First-principles data

ωB97M-V//ωB97X-D3(BJ) run on appearance of F⁺ from gaseous Ta(SiH3)F4 under electron impact (co-products: Ta(SiH3)F3 + 2 e⁻) (remark: not checked against measurements) finished: thermochemical threshold energy at 0 K = 23.38 eV
B2GP-PLYP-D3(BJ)//ωB97X-D3(BJ) run on the gas-phase dissociative ionization e⁻ + SiH(NCO) → Si(NCO) + H⁺ + 2 e⁻ (remark: not checked against measurements) finished: thermochemical threshold energy at 0 K = 16.59 eV
r²SCAN-D4//ωB97X-D3(BJ) run on the gas-phase dissociative electron attachment e⁻ + AsCl2(OEt) → AsCl2 + OEt⁻ (remark: not checked against measurements) finished: thermochemical threshold energy at 0 K = 1.47 eV
PBE0-D3(BJ)//ωB97X-D3(BJ) run on reaction GeHBr3(g) + e⁻ → GeBr3⁺(g) + H(g) + 2e⁻ (remark: not checked against measurements) finished: thermochemical threshold energy at 0 K = 11.13 eV